- Ga2O3 in the amorphous state, O atom (bonded to 3 Ga; 3.29 Å from the defect) at an O vacancy holding one H (charge -1; as H on metal; the missing O was bonded to 3 Ga; nearest metals Ga at 1.4 Å, Ga at 1.7 Å, Ga at 2.1 Å, Ga at 3.1 Å and Ga at 3.5 Å): r²SCAN (remark: not checked against measurements; a learned potential made the glass; metals trap two of the electrons; without the cell's charged background, about 0.2 eV higher per unit of positive charge; with the core hole its sign may differ) ΔE_B(O 1s, initial state) with respect to the pristine-film O average 0.20 eV, initial-state contribution to the O 1s binding energy shift, referenced to the same atom with no defect present 0.01 eV
- m-hafnium oxide, (S_O–H_i) defect complex, charge 0, spin 1/2, on the O site with 3 Hf at a mean 2.08 Å, about C1 symmetry, nucleus: O with 3 Hf at 2.08 to 2.12 Å, 4.16 Å from the atom with the most spin: DD-PBE0 on HSE06 geometries (remark: this charge is never the stable one) isotropic hyperfine interaction with the oxygen-17 nucleus -14.6 MHz, A_dip(¹⁷O) (A∥ = A_iso + 2A_dip) -4.44 MHz, nuclear quadrupole coupling constant of ¹⁷O -1.28 MHz, integrated spin magnetization in the atom's Voronoi volume 0.029 electrons
- surface reaction of adsorbed AlH3I with adsorbed Cu, giving adsorbed AlH2I and CuH, on the mixed Al/Cu-terminated (101) face of θ-CuAl2: harmonic transition-state theory on RPBE//rev-vdW-DF2 log10 k_fwd (s⁻¹ per site, unit coverages) at 200 °C 10.0, log10 k_fwd (s⁻¹ per site, unit coverages) at 300 °C 10.6, log10 k_fwd (s⁻¹ per site, unit coverages) at 400 °C 11.0, log10 of the site-normalized backward rate constant in s⁻¹ at unit coverages, 300 °C 9.0
- V2AlC in P63/mmc, Sb migration by the vacancy mechanism, on Al's site, paired with a vacancy of Al: r²SCAN μ(Sb) in the lowest-energy state 0 μ_B, relaxation volume in the lowest-energy state 3.3 Å³, nearest antimony-vanadium separation in the lowest-energy state 2.68 angstrom, nearest antimony-aluminum separation in the lowest-energy state 2.89 angstrom
- Ca/Nb co-doped tetragonal HfO2 (P42/nmc) with 6.25% Ca and 12.5% Nb on the cation sites, 0 GPa, Hf26Nb4Ca2O64 quasirandom supercell, single configuration: HSE06 on r²SCAN+rVV10 geometries (remark: the same calculation in r2SCAN+rVV10 missed its lab check; the tetragonal cell is distorted, and is tetragonal only on average) energy relative to the polar orthorhombic Pca2_1 phase 25.3 meV per formula unit
- reaction RuCp2* → Ru(Cp)* + (Cp)* on Ru(10-15) precovered with 11.8 H per nm², 1.69 nm² of surface per periodic cell: optB88-vdW//rev-vdW-DF2 (remark: the same calculation in rev-vdW-DF2 missed its lab check on clean surfaces' barriers) transition-state energy referenced to the vapour-phase reactant -1.90 eV
- the reaction CH3C(O)CHCCH2* → CH3CCHCCH2* + O* on Al/Cu-terminated η2-CuAl(001) (axes b < c < a): RPBE//rev-vdW-DF2 (remark: the surface itself rearranges) activation energy (E_a) relative to the adsorbed reactant state 1.14 eV, transition-state energy referenced to the vapour-phase reactant -0.95 eV
- diffusive transport of fluorine in the bulk of tungsten: RPBE (remark: the same calculation in r2SCAN missed its lab check) energy difference between substitutional F and the most stable state of F there 0.00 eV, excess energy of F on an interstitial site over the most favorable F configuration there 0.81 eV
- InGaZnO4 (IGZO) in #10, (Li_Zn–N_O) defect complex, with an ordered cation distribution, O site with local environment 2 Ga + 2 Zn, mean neighbour distance 1.99 Å, net spin moment 1 μB when the charge is +3 and 2 μB when it is +2, in a metastable geometry when it is +2: HSE (remark: one charge is never the lowest (negative U); from an extrapolated curve; such barriers missed their lab check, and real ones can be far lower) classical electron trapping barrier from configuration-coordinate potential energy curves, defect charge +3 before capture 0.08 eV, nonradiative electron capture barrier in the Marcus approximation, charge state +3 before capture 0.10 eV, Marcus barrier for valence-band hole capture by the +2 charge state 0.26 eV
- bixbyite yttrium oxide, (Si_Y–V_O) defect complex, charge -1, on the Y site with 6 O at 2.25 to 2.33 Å, atom: Si with 2 O at 1.73 Å and 2 Y at 2.96 to 2.99 Å, part of the defect: PBEsol ΔSCF on r²SCAN geometries (remark: such values missed their lab check; the frozen core may make Si's shifts 10 to 20% too large) ΔE_B(Si 2p) relative to Si_Y (q = +1) -2.66 eV
- wurtzite gallium nitride in #186, (As_N–Fe_Ga) defect complex, charge 0, spin 5/2, about C3v symmetry, nucleus: Fe with 3 N at 1.95 Å and 1 As at 2.30 Å, part of the defect and with the most spin: DD-PBE0 on HSE06 geometries integrated spin magnetization in the atom's Voronoi volume 3.929 electrons
- amorphous indium gallium zinc oxide (In:Ga:Zn = 2:1:2 in atomic ratio) with interstitial hydrogen, structure 6, 161 atoms per cell: HSE06 + transition-state theory with r²SCAN prefactors (remark: a learned potential made the glass; the activation energy is too high, to judge by measurements) activation energy for defect diffusion (charge +1, 100–400 °C) 1.15 eV, Arrhenius pre-exponential of the diffusivity as log10(D_0 in cm²/s), q = +1, T = 100–400 °C -1.7
- a CuInP2S6-type monolayer of CuBiP2S6, lowest form kept from a search in a 2×1 cell, on the polar form's lattice, space group P21: r²SCAN+rVV10 (remark: not checked against measurements; only roughly relaxed, and may have returned to the polar or another known form) total energy minus that of the polar form 3 meV per 10-atom cell, absolute electrostatic potential step across it 0.00 V, thickness measured from the bottom atomic plane to the top atomic plane 3.88 angstrom
- Sn_i in amorphous TiN, geometry-optimized from the largest cavities, site average: r²SCAN (remark: this method missed its lab check; a learned potential made the glass; the glass settled further at some sites; an estimate, as the glass settled further at some sites; single hops understate the barrier to diffusion) saddle-point solution energy of the lowest-barrier hop vs. bulk Sn 4.55 eV
- hydroxylated monoclinic ZrO2(-111) slab carrying 4.5 bridging OH groups per square nanometer, band of the Hf-O stretch of O bonded to Hf and two Zr (one mode per cell) at the reacting site after the step O-H* + HfCl4 → O-HfCl3* + HCl, cell covering 1.3 square nanometres: r²SCAN+rVV10 (remark: such values missed their lab check in r2SCAN+rVV10; the product may have lower forms) wave number (harmonic) 652 1/cm, harmonic frequency of the deuterated isotopologue (D replacing H) 660 1/cm
- reaction H2* → 2 H* on Al-terminated Al3Ta(110) precovered with 8.6 Cl per nm², 1.4 nm² of surface per periodic cell: optB88-vdW//rev-vdW-DF2 (remark: the same calculation in rev-vdW-DF2 missed its lab check on clean surfaces' barriers; the layer has a lower arrangement that the search missed; the surface itself rearranges; may include a further rebuilding of the surface; the saddle is mainly another motion than the bond's breaking; it binds differently on the clean surface) ΔΔE_TS (covered − clean, each vs. gas phase) -0.22 eV